First-principles data

compound & symmetry & system & functional & remark & result \\
\hline
aqueous cleavage of the Si-Cl bond of Si(OSiH3)3-Cl (a cluster model of SiO2 with leftover Cl) by acid hydrolysis with H3O⁺ & - & 3 further explicit waters, etchant at 1 mol/L, associative path & PBE0-D3(BJ)/SMD//B3LYP-D4 & this method missed its lab check; the change with temperature is unreliable; probably too high, as the hydronium must stay beside the bond & lg(k/s⁻¹) per bond from Eyring theory at 80 °C and c(etchant) = 1 mol/L -1.2; lg(k/s⁻¹) per bond from Eyring theory at 160 °C and c(etchant) = 1 mol/L -0.8 \\
S solute at the Σ9(221)[1-10] STGB in fcc Ag & - & substituting on the most compressed Ag site, one solute atom per 0.76 nm² & r2SCAN & this method missed its lab check & segregation energy relative to a substitutional site in bulk Ag (negative = favorable segregation) 0.06 eV \\
SO2 adsorbed on Si(100)-(2×1), with one OH and one H on each dimer, and every OH on the same side of the row & - & coverage 0.85 per nm², reacted: 2 of its O on 1 Si, inserted into a surface bond, and in the surface 1 Si-Si bond opened & r²SCAN+rVV10 & not checked against measurements; other products may be lower & reactive chemisorption energy, gas-phase reference (negative = exothermic) -1.76 eV \\
H interstitial near the Si(001) interface with Si$_3$N$_4$ & - & 0.3 Å into the Si from interface 2, bonded to 1 N at charge +1, bonded to 1 N at charge -1 & r2SCAN & one site in one model; the H stays a proton, with its electrons on the stack's own atoms; the same calculation in HSE06 missed its lab check & +1/0 CTL with respect to the VBM of Si 0.55 eV \\
amorphous phase of In-Ga-Zn-O with 5:1:6 cation stoichiometry & - & In atom (neighbours O at 2.14, 2.14, 2.16, 2.25 and 2.31 Å; nearest metal In at 3.29 Å; 4.64 Å from the defect) at an O vacancy (charge +1; the missing O was bonded to 1 In, 1 Ga and 2 Zn; nearest metals Ga at 1.6 Å, In at 2.1 Å, Zn at 2.2 Å, Zn at 2.9 Å and Zn at 2.9 Å) & HSE06 on r²SCAN geometries & a learned potential made the glass; it may ionize in a larger cell; this form is never the stable one in HSE06 & s-orbital spin population in the atom's PAW sphere 0.001 electrons; p-orbital spin population in the atom's PAW sphere 0.000 electrons; d contribution to the atomic spin moment inside the PAW sphere 0.000 electrons \\
O impurity at the fcc Cu Σ9 (114)[1-10] symmetric tilt GB & - & interstitial, 0.92 solute atoms per nm² & LAK + Landauer transport & the same calculation in r2SCAN missed its lab check on pure metals' clean boundaries; a lower structure may exist; may not be converged & excess specific resistance relative to the clean boundary 0.103 fΩ m²; RA product 0.225 fΩ m²; average reflection probability R 20.3 %; Landauer conductance divided by cross-sectional area 0.9004 ×10¹⁵ S/m² \\
adlayer of acac on the Al/Rh-terminated RhAl(110) surface & - & 1.01 nm² cell, acac: acetylacetonate & optB88-vdW//rev-vdW-DF2 & not checked against measurements; the surface itself rearranges & adlayer formation energy per adsorbate at 4.9 nm⁻², from CH$_4$(g), H$_2$O(g) and H$_2$(g) 4.45 eV \\
monolayer GaS on a polar monolayer of α-In2Se3-type Ga2S3 & - & 1×1 on 1×1 cells, the polar layer strained to fit, the polar layer's dipole towards GaS, which lies on its fourfold side & optB86b-vdW & not checked against measurements & valence band edge E$_v$ relative to the vacuum above the top surface -5.461 eV; E$_{CBM}$ − E$_{vac}$ (top side) -3.962 eV \\
glassy InGaZnO$_4$ & - & Ga atom (neighbours O at 1.82, 1.84, 1.84 and 1.87 Å; nearest metal Ga at 3.08 Å), defect-free, quenched sample 2 & HSE06 ΔSCF on r²SCAN geometries & not checked against measurements; a learned potential made the glass & XPS chemical shift ΔE$_b$ of the Ga 2p level relative to its mean in the defect-free film -0.03 eV \\
amorphous TiO$_2$ surface with an OH density of 4.1 nm⁻² & - & reaction butanal → butanal* (bound by its C and its O), 1.46 nm² cell, gas at 10 Pa & transition-state theory on optB88-vdW//r²SCAN+rVV10 & r2SCAN+rVV10 missed its lab check on sticking probabilities; one patch of a glass that a learned potential made; the product can fall back, so it assumes a further step that takes 1 s; with estimated vibrations & log10 of the net rate per site in s⁻¹ at 150 °C, ignoring competing reactions -7.7; log10 of the net rate per site in s⁻¹ at 250 °C, ignoring competing reactions -8.7; log10 of the net rate per site in s⁻¹ at 350 °C, ignoring competing reactions -9.6; log10 of the net rate per site in s⁻¹ at 450 °C, ignoring competing reactions -10.2 \\
interstitially incorporated H close to where the HfO$_2$/SiO$_2$ stack meets a strained Si$_{0.75}$Ge$_{0.25}$(001) layer pseudomorphic to Si & - & 0.7 Å into the amorphous SiO2 from interface 4, the lower (001) face of Si0.75Ge0.25 against SiO2, bonded to 1 O at charge +1, bonded to 1 Si at charge -1 & HSE06 & one site in one model; the defect moves or rebonds away from this site; this method missed its lab check & 29Si isotropic hyperfine interaction at the main spin-bearing atom, charge state 0 -287.2 MHz \\
gaseous FeCpEt(CO)2 & - & - & ωB97M-V//PBE0-D3(BJ) & - & spin multiplicity of the lowest-energy spin state 1 \\
SiF(CH$_3$)$_3$ adsorbed on the W(110) surface & - & - & r²SCAN+rVV10//rev-vdW-DF2 & the same calculation in rev-vdW-DF2 missed its lab check & binding energy to the surface (negative if bound) -0.70 eV; formation energy (gas-phase reference states: CH$_4$, SiH$_4$, HF, H$_2$) -1.44 eV \\
wurtzite InN & - & Zn substituting for In, charge -1, no free-carrier scattering, averaged over directions & r²SCAN + T-matrix and Boltzmann transport & this method missed its lab check on dopants that give free carriers; the defect's scattering is probably a little low & defect density threshold for 10% suppression of κ$_{ph}$ at T = 300 K 2.7e+19 cm^-3; defect density threshold for 50% suppression of κ$_{ph}$ at T = 300 K 4e+20 cm^-3 \\
As$_2$Se$_3$ with an amorphous structure & - & reaction As-Se + H2O → As-OH + H-Se of one molecule with one As-Se bond, at one 2.43 Å bond picked as typical, with the attacked As bonded to 3 Se, and the leaving Se to 2 As at an angle of 98° to the bond & PBE0-D3(BJ) on r²SCAN+rVV10 geometries & the same calculation in r2SCAN+rVV10 missed its lab check on reaction energies; a learned potential made the glass & reaction energy ΔE referenced to the isolated molecule and the bare glass, negative if favorable 0.76 eV \\
a-SiCN:H (21 at.% H, Si$_{46}$N$_{32}$C$_{26}$H$_{28}$) & - & over 5 cells of 132 atoms & r²SCAN+rVV10 & the glass is a bond-switching model & density 2.45 g/cm³ \\
amorphous Ga-Zn oxide (Ga:Zn = 1:2) & - & O atom (bonded to 1 Ga and 3 Zn; 2.58 Å from the defect) at an O vacancy holding one H (charge -1; as H on metal; the missing O was bonded to 4 Zn; nearest metals Zn at 1.6 Å, Zn at 1.8 Å, Zn at 1.9 Å, Zn at 2.1 Å and Zn at 2.9 Å) & r2SCAN & such values missed their lab check; a learned potential made the glass; it may ionize in a larger cell; metals trap two of the electrons, and in HSE06 such forms are almost never as stable as charge +1 & ¹⁷O quadrupolar coupling constant C_Q -3.30 MHz; asymmetry parameter of the nuclear quadrupole interaction 0.56 \\
gas-phase dissociation Co(CO)2(NO)(NCMe) → Co(CO)(NO)(NCMe) + CO & - & NCMe: acetonitrile & ωB97M-V//ωB97X-D3(BJ) & not checked against measurements; spin-contaminated & bond dissociation energy (BDE) at 0 K 1.03 eV \\
wurtzite GaN with Be on 4.17% of the cation sites and O on 4.17% of the anion sites & - & stress-free, one quasi-random Ga46Be2N46O2 cell, single domain & PBEsol & not checked against measurements & elastic modulus C11 327 GPa; elastic modulus C12 119 GPa; elastic modulus C13 90 GPa; elastic modulus C33 377 GPa; elastic modulus C44 88 GPa \\
wurtzite GaN & P6$_3$mc, no. 186 & Na substituting for Ga, charge 0, spin 1, about Cs symmetry, nucleus: N with 3 Ga at 1.94 to 1.96 Å and 1 Na at 2.25 Å, with the most spin, mean of 2 alike & r²SCAN on HSE06 geometries & - & ¹⁴N nuclear quadrupole coupling constant 3.15 MHz; net spin within the atom's Voronoi cell 0.682 electrons \\
Si–O bond scission in Si(OH)$_3$-OSi(OH)$_3$, a molecular model of SiO$_2$, via acidic hydrolysis with H$_3$O⁺ in water & - & 1 further explicit water, etchant at 1 mol/L, associative path & LC-ωPBE-D3(BJ)/SMD//B3LYP-D4 & this method missed its lab check; with so few waters the separated reactants lie too high, so the etchant seems too reactive & G(reactant complex) − G(separated reactants) at 25 °C 24.4 kJ/mol; free energy of the adduct intermediate relative to the isolated reactants at 25 °C 76.7 kJ/mol; Gibbs free energy of TS2 (Si–O bond cleavage with H transfer) relative to the separated reactants at 25 °C 85.9 kJ/mol; Gibbs free energy change from the separated reactants to the product complex at 25 °C 45.9 kJ/mol \\
AsGa & F-43m, no. 216 & intrinsic stacking fault (ISF) on (111), under 3% tensile strain along the plane's normal, counting the work against that constant stress & LDA on r²SCAN geometries & not checked against measurements & planar fault energy 40.7 mJ/m² \\
F_O in amorphous In-Ga-Zn-O (In:Ga:Zn = 10:1:1) & - & at an O site originally bonded to In at 2.08 Å, Zn at 2.09 Å, In at 2.11 Å, In at 2.52 Å & HISS & a learned potential made the glass; not checked against measurements; one site in one model; may include the glass's own relaxation; the ion has left its site, so it's more like an interstitial near a neutral vacancy & transition level (+/-) below E$_c$ -0.84 eV \\
amorphous phase of In-Ga-Zn-O with 1:3:6 cation stoichiometry & - & O atom (neighbours Ga at 1.89 Å (which has 4 O), Ga at 1.97 Å (3 O), Zn at 2.15 Å (5 O), Zn at 2.18 Å (4 O); 2.55 Å from the defect) at an O vacancy holding one H (charge -1; as H on metal; the missing O was bonded to 2 Ga and 1 Zn; nearest metals Ga at 1.8 Å, Zn at 2.0 Å, Ga at 2.4 Å, Zn at 2.5 Å and Zn at 3.1 Å) & r2SCAN & such values missed their lab check; a learned potential made the glass; it may ionize in a larger cell; metals trap two of the electrons, and in HSE06 such forms are almost never as stable as charge +1 & ¹⁷O quadrupolar coupling constant C_Q -1.07 MHz; asymmetry parameter of the nuclear quadrupole interaction 0.41 \\